We ran PET-OMat-S (machine-learned potential) on Cd3HgSTe3 in P3m1 and found that its elastic stiffness coefficient c44 is 12.22 GPa. We ran PET-MAD-S 1.6 (machine-learned potential) on Mg2Cu5 in I4/mmm and found that its elastic stiffness coefficient c44 is 72.23 GPa. We ran PET-OMAD-S (machine-learned potential) on SrAlGeH in P3m1 and found that its elastic stiffness coefficient c44 is 40.75 GPa, its Poisson's ratio (Hill) is 0.197, its isotropic aggregate VP is 4.927 km s⁻¹, its polycrystalline transverse sound velocity is 3.025 km s⁻¹ and its Debye temperature (elastic) is 374.4 K. When MgHgS2 in P-4m2 is calculated with PET-OMat-S (machine-learned potential), the elastic stiffness coefficient c44 is 25.72 GPa, the Poisson's ratio (Hill) is 0.349, the isotropic aggregate VP is 3.963 km s⁻¹, the polycrystalline transverse sound velocity is 1.908 km s⁻¹ and the Debye temperature (elastic) is 218.7 K. When TaTiC in P3m1 is calculated with PET-OMat-S (machine-learned potential), the elastic stiffness coefficient c44 is 54.07 GPa, the Poisson's ratio (Hill) is 0.303, the isotropic aggregate VP is 5.478 km s⁻¹, the polycrystalline transverse sound velocity is 2.912 km s⁻¹ and the Debye temperature (elastic) is 406.4 K. We ran PBE on HgZnSe2 in P3m1 (remark: doubtful) and found that its elastic stiffness coefficient c44 is 12.58 GPa, its Poisson's ratio (Hill) is 0.382, its isotropic aggregate VP is 3.279 km s⁻¹, its polycrystalline transverse sound velocity is 1.434 km s⁻¹ and its Debye temperature (elastic) is 159.9 K. We ran rigid-ion Morse (force field) on Mg4MnO5 in R-3m and found that its elastic stiffness coefficient c44 is 93.81 GPa. We ran PET-MAD-S 1.6 (machine-learned potential) on TaNbTe8 in P422 and found that its elastic stiffness coefficient c44 is 11.28 GPa.